LiTiO2 in I41/amd, (001) surface, 8.4 Å film
functional: DFT-r2SCAN
work function: 2.22 eV

In3GaN4 in P3m1, O substituting for N (site 2 of 4), 1 in 16
functional: MACE-MPA-0 (machine-learned potential)
substitution energy: -2.71 eV

SiAl2 in P-3m1, (10-10) surface, 22.2 Å film
functional: PBE+D3
work function: 4.35 eV

Cd2Mg2Se3Te in P3m1, (11-20) surface, 6.6 Å film
functional: PET-MAD-S 1.6 (machine-learned potential)
surface energy: 0.38 J/m²

W4Se5Te3 in Cm, neutral native selenium interstitial (Se_i), 24-atom cell
functional: rVV10
remark: doubtful: the cells may differ in a second way, such as a distortion that only some of them made, so their differences needn't come from the stated change
largest shift of a host atom: 1.073 Å

rutile (TiO2), (001) surface, 4.4 Å film
functional: HSEsol
calculated band gap: 2.88 eV
expt.: bulk TiO2 (rutile, P42/mnm): band gap = 3.0 eV

MoNbN2 in P-6m2, neutral interstitial carbon (C_i), 36-atom cell, from the pure elements
functional: optB88-vdW
remark: doubtful: it includes the strain energy of another functional's geometry
formation energy: 4.07 eV

Hg4TeSe3 in P-43m
functional: DFT-PBE
volume: 32.3 Å³ per atom

ZrHf in P-6m2
functional: DFT-PBE
remark: doubtful: it includes the strain energy of another functional's geometry
formation energy: 0.01 eV per atom

TiN, (110) surface, 5.9 Å film
functional: DFT-PBEsol
mean distance to the nearest neighbour: 1.997 Å
distance between the film's outermost nuclei: 4.400 Å
shortest distance between two atoms: 1.960 Å

Ga2InAl5P6As2 in P1
functional: DFT-r2SCAN
remark: doubtful
electron effective mass: 0.33 electron masses

TiGe2SiO8 in Pmmn
functional: DFT-PBEsol
hole mass (harmonic mean over directions): 1.478 m_e

PtIrMn2 in C2/m
functional: DFT-r2SCAN
remark: not the ground state
magnetic moment: 1.74 μB per atom

Nb2O5 in C2/m
functional: DFT-PBE
remark: doubtful
mean distance to the nearest neighbour: 1.864 Å
lattice constant a: 8.522 Å
lattice constant c: 5.774 Å
β of the conventional cell: 129.9 °

NiAs-type BiPt, neutral vacant platinum site (VPt), 48-atom cell
functional: DFT-PBEsol
mean outward shift of the defect site's first shell of neighbours: -0.037 Å
largest shift of a host atom: 0.079 Å

W4Se5S3 in Cm, neutral sulfur antisite on the tungsten site (SW) (site 4 of 4), 24-atom cell, from the pure elements
functional: PBE+D3(BJ)
formation energy: 4.95 eV

NiGe in Pmmn, (010) surface, 8.4 Å film
functional: DFT-r2SCAN
remark: doubtful: it includes the strain energy of another functional's geometry
surface energy: 1.21 J/m²

WTaN2 in P-6m2, (11-20) surface, 8.7 Å film
functional: DFT-PBE
density of states within about 0.2 eV of the Fermi level: 0.350 states/eV per atom

Ti2C in Fd-3m, (001) surface, 6.5 Å film
functional: DFT-PBEsol
work function: 3.87 eV

Ge9Si in Cm, neutral Ge vacancy (site 1 of 9), 30-atom cell, Si-rich
functional: PET-OMat-S (machine-learned potential)
formation energy: 2.37 eV

InGa3N4 in P3m1, neutral N vacancy (site 3 of 4), 32-atom cell
functional: DFT-PBEsol
calculated gap between filled and empty levels: 0.000 eV

HfSi3O8 in Immm
functional: MACE-MPA-0 (machine-learned potential)
highest zone-centre vibration of the computed cell: 937.6 cm⁻¹

AgTi in P4/nmm, (110) surface, 6.0 Å film
functional: SevenNet-l3i5 (machine-learned potential)
surface energy: 1.22 J/m²

SrNi2As2 in I4/mmm, (101) surface, 3.8 Å film
functional: DFT-PBEsol
mean distance to the nearest neighbour: 2.405 Å
distance between the film's outermost nuclei: 2.973 Å
shortest distance between two atoms: 2.271 Å

Al2InP3 in Cmc2_1, (100) surface, 17.9 Å film
functional: HSE06@PBE
ionization energy: 6.06 eV

Cu, (110) surface, 8.7 Å film
functional: SCAN
density of states within about 0.2 eV of the Fermi level: 0.268 states/eV per atom

TaMo in Pm-3m, (110) surface, 13.6 Å film
functional: PET-OMAD-S (machine-learned potential)
surface energy: 2.89 J/m²

AlAs, (110) surface, 12.2 Å film
functional: DFT-PBE
surface energy: 0.71 J/m²

Nb2TaTiN4 in P3m1, neutral vacant nitrogen site (VN) (next to 3 Ta and 3 Ti), under +1.5% of biaxial strain in the (0001) plane, 32-atom cell, from the pure elements
functional: MACE-MPA-0 (machine-learned potential)
formation energy: 2.03 eV

NaK2SbS4 in I-42m
functional: PBE+D4
formation energy: -0.90 eV per atom

B2 PdCu in Pm-3m, Ni substituting for Cu, 1 in 16
functional: DFT-PBEsol
density of states within about 0.4 eV of the Fermi level: 0.715 states/eV per atom
spin polarisation near the Fermi level: -14.45 %
net spin moment of the cell: 1.877 μB
largest spin moment on one atom: 0.909 μB

AlNbN2Br2 in Pm, sheet, 1 layer
functional: HSE06@PBE
electron affinity: 3.76 eV